Q: What does B3LYP-D4/C-PCM with 12 explicit outer waters give for aqueous [Pd(CH3N5)(OH)(H2O)2]⁺ (square planar, singlet, ligand bound by 1 ring N, protonated at ring N; ligand, in any protonation state: 5-aminotetrazolate)?
A: The mean bond length from Pd to the ligand's ring N is 2.009 Å, the mean bond length from Pd to hydroxide is 1.992 Å, the mean bond length from Pd to water is 2.077 Å, the number of hydrogen bonds donated to the outer waters is 6 and the number of hydrogen bonds accepted from the outer waters is 4.

Q: What does B3LYP-D4/C-PCM with 12 explicit outer waters give for Pd(C$_6$H$_4$N$_3$)(H$_2$O)$_3$⁺ (aq) (square planar, singlet, ligand bound by 1 ring N; ligand, in any protonation state: benzotriazole)?
A: The mean bond length from Pd to the ligand's ring N is 1.970 Å, the mean bond length from Pd to water is 2.053 Å, the number of hydrogen bonds donated to the outer waters is 4 and the number of hydrogen bonds accepted from the outer waters is 3.